First-principles data

compound & case & method & remark & log10 of the site-normalized net reaction rate in s⁻¹ at 150 °C, with competing channels neglected & log10 of the site-normalized net reaction rate in s⁻¹ at 250 °C, with competing channels neglected & log10 of the site-normalized net reaction rate in s⁻¹ at 350 °C, with competing channels neglected & log10 of the site-normalized net reaction rate in s⁻¹ at 450 °C, with competing channels neglected \\
\hline
(2×1) oxygen-covered W(110) surface (½ ML in threefold sites) & reaction Ru(tmm)(CO)3 → Ru(tmm)(CO)2* + CO* (Ru(tmm)(CO)3 = tricarbonyl(trimethylenemethane)ruthenium), supercell area 1.13 nm², p_gas = 10 Pa & transition-state theory on optB88-vdW//r2SCAN+rVV10 & r2SCAN+rVV10 missed its lab check on sticking probabilities; a bond of the adsorbed molecule is much longer than in the gas; a lower path may exist; a lower, reacted state exists; the product can fall back, so it assumes a further step that takes 1 s; the saddle may be that of another motion & -4.3 & -6.5 & -7.9 & -8.9 \\
pristine C54-TiSi2(001) & reaction Ru(PhEt)(Et-chd) → Ru(PhEt)* + Et-chd* (with further changes of bonds; Ru(PhEt)(Et-chd) = (1-ethyl-1,4-cyclohexadiene)(ethylbenzene)ruthenium), supercell area 1.57 nm², p_gas = 10 Pa & transition-state theory on r2SCAN+rVV10 & this method missed its lab check on sticking probabilities; a by-product's leaving isn't counted; a higher saddle may lie on the way; crowded by its periodic images; other bonds change too; the adsorbed molecule has a nearly broken bond; the product can fall back, so it assumes a further step that takes 1 s; the saddle may be that of another motion; the slab has a lower form & 0.1 & 0.0 & 0.0 & -0.1 \\